VNbTa4N6 (space group P-6, #174) by rev-vdW-DF2 (remark: doubtful: it includes the strain energy of another functional's geometry) => energy of mixing from Ta2VN3 and Ta2NbN3 in the P-6 structure -0.515 meV/atom